elpasolite Rb2NaYF6 (space group Fm-3m), Sc substituting for Y, 1 in 4 by PBE => energy of substitution 0.2 eV
Sr2H3I (space group P-3m1), S substituting for I, 1 in 4 by MACE-MPA-0 (machine-learned potential) => energy of substitution 0.1 eV
WNb2 (space group P-3m1), V substituting for W, under +1% of biaxial strain in the (0001) plane ({111} on the underlying cubic axes), 1 in 9 by PBE => energy of substitution 0.4 eV
CuZnO2 (space group P-4m2), Al substituting for Zn, 1 in 8 by r2SCAN (remark: doubtful: it includes the strain energy of another functional's geometry) => energy of substitution -4.7 eV
trigonal HfZrTiN3 (space group P3m1), point defect P_N (next to 3 Ti and 3 Zr), 1 out of 12 by PBE (remark: doubtful: it includes the strain energy of another functional's geometry) => energy of substitution 3.1 eV
cubic Be4NiSi (space group F-43m), point defect Zn_Be, 1 out of 16 by PBEsol (remark: doubtful) => energy of substitution 1.0 eV
Li2GaPTe (space group P4/mmm), Sn substituting for P, 1 in 5 by PBEsol (remark: doubtful) => energy of substitution 1.2 eV
CuAl2-type Ta2Ni, point defect Mn_Ni, 1 out of 8 by MACE-MPA-0 (machine-learned potential) => energy of substitution 0.5 eV
tetragonal In3AlP4 (space group P-42m), point defect Pb_Al, biaxial ε∥ = -2.4% on (001), doping level 1/4 by MACE-MPA-0 (machine-learned potential) => energy of substitution 2.3 eV
wurtzite AlN (space group P63mc), point defect Ga_Al, biaxial ε∥ = +2.4% on (0001), doping level 1/36 by LDA (remark: doubtful: it includes the strain energy of another functional's geometry) => energy of substitution 1.9 eV
Co4GeSi3 (space group R3), In substituting for Ge, 1 in 4 by PBE => energy of substitution 1.6 eV
hexagonal MoNbSe4 (space group P-6m2), point defect Bi_Mo, 1 out of 4 by PBE+D3(BJ) => energy of substitution 4.2 eV
Co5Pd (space group R32), Ru substituting for Co (next to 9 Co and 3 Pd), 1 in 20 by SevenNet-l3i5 (machine-learned potential) => energy of substitution 0.3 eV
trigonal Te (space group P3221), point defect Bi_Te, 1 out of 27 by PBE (remark: doubtful) => energy of substitution -0.1 eV
zinc-blende CdS (space group F-43m), Se substituting for S, 1 in 16 by PBE+D3(BJ) (remark: doubtful: it includes the strain energy of another functional's geometry) => energy of substitution 0.3 eV
tetragonal LaNiBN (space group P4/nmm), point defect Fe_Ni, 1 out of 8 by PBE => energy of substitution 0.2 eV
γ-Ge3N4 (space group Fd-3m), point defect Se_N, 1 out of 16 by PBEsol (remark: doubtful) => energy of substitution 3.8 eV
trigonal Ga2AlP3 (space group P3m1), point defect Sn_Ga (site 2 of 2), 1 out of 8 by PBE (remark: doubtful) => energy of substitution 1.7 eV
monoclinic Sn2Ge2SeTe3 (space group Pm), point defect Bi_Sn (8-fold site), 1 out of 8 by r2SCAN (remark: doubtful: it includes the strain energy of another functional's geometry) => energy of substitution 0.9 eV
monoclinic Sn2Si4C5Ge (space group Cm), point defect Sb_Si (site 1 of 4), 1 out of 12 by r2SCAN+SOC (remark: doubtful: it includes the strain energy of another functional's geometry) => energy of substitution 3.5 eV
NaNbO3 (space group R3c), Hf substituting for Nb, 1 in 6 by PBEsol (remark: doubtful: it includes the strain energy of another functional's geometry) => energy of substitution -0.3 eV
trigonal La3YO6 (space group P3m1), point defect F_O (site 4 of 6), 1 out of 18 by PBEsol => energy of substitution 1.0 eV
zinc-blende ZnO, point defect In_Zn, 1 out of 16 by PBE+D3(BJ) (remark: doubtful: it includes the strain energy of another functional's geometry) => energy of substitution 0.8 eV
hexagonal GeSi3 (space group P-6m2), point defect In_Si (next to 1 Ge and 3 Si), 1 out of 24 by PET-OMat-S (machine-learned potential) => energy of substitution 1.1 eV
W2SSe3 (space group P3m1), As substituting for Se (site 2 of 3), 1 in 12 by rev-vdW-DF2 => energy of substitution 1.4 eV
NbMoS3Se (space group P3m1), As substituting for Se, 1 in 4 by MACE-MPA-0 (machine-learned potential) (remark: doubtful: it includes the strain energy of another functional's geometry) => energy of substitution 1.3 eV
C (space group Fd-3m), Si substituting for C, 1 in 32 by rSCAN (remark: doubtful: it includes the strain energy of another functional's geometry) => energy of substitution 3.9 eV
zinc-blende MgSe, point defect Au_Mg, 1 out of 27 by r2SCAN (remark: doubtful: it includes the strain energy of another functional's geometry) => energy of substitution 4.2 eV
trigonal MgZn3O4 (space group P3m1), point defect P_O (site 2 of 4), 1 out of 16 by LDA (remark: doubtful: it includes the strain energy of another functional's geometry) => energy of substitution 5.3 eV
tetragonal Zn2TeSe (space group P-4m2), point defect As_Se, 1 out of 8 by PET-OMAD-S (machine-learned potential) => energy of substitution 1.5 eV
willemite-II Si3N4 (space group I-43d), Ge substituting for Si, 1 in 12 by PET-OMat-S (machine-learned potential) => energy of substitution 2.4 eV
trigonal NbSnS2Se2 (space group P3m1), point defect Ta_Nb, 1 out of 4 by optB88-vdW => energy of substitution -0.1 eV